Task: estimate the r²SCAN result for Mg2Ga10B3N3P12 (space group P1, No. 1) (two dopants in close proximity).
Answer: minimum Mg–Mg separation 3.123 angstrom

Q: What does r²SCAN give for Zr2MgTi5Ru4 (space group I4/mmm) (middle pair)?
A: The minimum Mg–Mg separation is 4.182 angstrom.